DFT results

| compound | space group | system | experimental value | theory | remark | surface formation energy [J/m²] |
|---|---|---|---|---|---|---|
| Sc2PtAl | P4/mmm | (001) surface | - | r2SCAN | - | 1.57 |
| zincblende AlSb (110) | - | - | - | r2SCAN+rVV10 | - | 0.76 |
| Rb8C2I3Br3 | R-3m | (02-21) surface | - | r2SCAN | - | 0.17 |
| MgAl6As4Te4 | F-43m | (110) surface | - | r2SCAN | - | 0.65 |
| TeO2 (110) | I-42d | - | - | r2SCAN+rVV10 | perhaps lowered by a distortion | 0.52 |
| Mn3CoSi4 | R3 | (21-31) surface | - | r2SCAN | - | 1.91 |
| SrAuAs (10-13) | P63/mmc | - | - | r2SCAN | - | 0.80 |
| CsBiMn4Te3 (001) | Amm2 | - | - | r2SCAN | may be polar | 0.33 |
| ZrMoN2 (10-15) | P63/mmc | - | - | r2SCAN | - | 1.22 |
| MnCu2 | P4/nmm | (102) surface | - | r2SCAN | - | 1.86 |
| Li2Hf2IrPtAlSn (11-20) | R3m | - | - | r2SCAN | - | 1.81 |
| ScIr6SnB (311) | F-43m | - | - | r2SCAN | - | 2.47 |
| SrMn3O4 (111) | P-43m | - | - | r2SCAN | may be polar | 0.85 |
| SnNbO3F | Cc | (101) surface | - | r2SCAN | - | 0.57 |
| RbBH4 (111) | P42/nmc | - | - | r2SCAN | - | 0.19 |
| CdC2Br2 | P-3m1 | (0001) surface | - | r2SCAN+rVV10 | - | 0.10 |
| Li3NbTe4 (210) | P-43m | - | - | r2SCAN | - | 0.25 |
| FrNdCdPo3 (041) | Cmcm | - | - | r2SCAN+rVV10 | - | 0.43 |
| K14(TeSe2)(PO4)4 (10-1) | P1 | - | - | r2SCAN | perhaps lowered by a distortion | 0.32 |
| Ca2SiO4 (111) | P-42m | - | - | r2SCAN | - | 0.79 |
| Ni8Sn | I4/mmm | (301) surface | - | PBEsol | - | 1.94 |
| Co2ZnB | P-6m2 | (10-10) surface | - | r2SCAN | - | 1.75 |
| U2ZnGa3 (10-11) | P63/mmc | - | - | r2SCAN | - | 1.43 |
| MoTc2B2 (10-1) | C2/m | - | - | PBEsol | - | 3.23 |
| V2CrTcNiAlB4 (001) | Pmm2 | - | - | r2SCAN | - | 2.39 |
| LaMn2B6 | Immm | (211) surface | - | r2SCAN | - | 1.92 |
| TiO2 (130) | C2/c | - | TiO2 (rutile, P42/mnm): mean surface energy 2.2 J/m² (calorimetry) | r2SCAN | - | 0.97 |
| TcMn4Os3 (20-21) | P-6m2 | - | - | r2SCAN | - | 2.52 |
| AgInS2 | R-3m | (10-17) surface | - | r2SCAN | perhaps lowered by a distortion | 0.41 |
| CsAgI2 (001) | Cmcm | - | - | r2SCAN | - | 0.11 |
| CuRh(SO4)2 (10-1) | C2/m | - | - | r2SCAN | - | 0.36 |
| K3Cu2O5 | Cmmm | (100) surface | - | r2SCAN+U | - | 0.19 |